Calculated properties

r²SCAN+rVV10 gives C7H8N4S (No. 4) an energy offset between the first and second valence bands of 0.15 eV. r2SCAN meta-GGA predicts that RaIn2F8 (No. 12) has an energy offset between the first and second valence bands of 0.34 eV. r²SCAN+rVV10 gives C18H14Cl2OTi (No. 2) an energy offset between the first and second valence bands of 0.04 eV. r²SCAN+rVV10 predicts that LaHBrCl (No. 160) has an energy offset between the first and second valence bands of 0.56 eV. r²SCAN+rVV10 gives Ba3BiP (No. 62) an energy offset between the first and second valence bands of 0.00 eV. r2SCAN meta-GGA predicts that Mg4Se3S (Pm-3m) has an energy offset between the first and second valence bands of 0.00 eV. r2SCAN meta-GGA predicts that CaAuO2 (No. 12) has an energy offset between the first and second valence bands of 0.46 eV. r²SCAN+rVV10 gives TlAg2RhBr6 (R-3) an energy offset between the first and second valence bands of 0.05 eV. r²SCAN+rVV10 gives Dy2GeAt2 (No. 166) an energy offset between the first and second valence bands of 0.00 eV. r2SCAN meta-GGA gives K2TaH7 (No. 15) an energy offset between the first and second valence bands of 0.04 eV. r²SCAN+rVV10 gives ZnBeTe2 (I-42d) an energy offset between the first and second valence bands of 0.00 eV. r²SCAN+rVV10 gives Fr2Pd3Te4 (Fmmm) an energy offset between the first and second valence bands of 0.44 eV.